gas-phase reaction Ca(acac)2 → Ca(acac) + acac, acac: acetylacetonato
functional: CCSD(T)//PBE0-D3(BJ)
remark: not checked against measurements
bond dissociation enthalpy at 298 K: 515.2 kJ/mol

heavily doped Ge (Fd-3m) with P substituting for 1.85% of the host atoms (8.1×10²⁰ cm⁻³), neutral dopants in a periodic supercell, undoped r2SCAN lattice parameters, without SOC, CBM taken at L
functional: DFT-r2SCAN
remark: not checked against measurements
shift on doping of the lowest level into which the conduction band edge splits: -0.138 eV
spectral weight of the lowest level into which the conduction band edge splits: 90 %
shift on doping of the second-lowest level into which the conduction band edge splits: 0.478 eV
spectral weight of the second-lowest level into which the conduction band edge splits: 9 %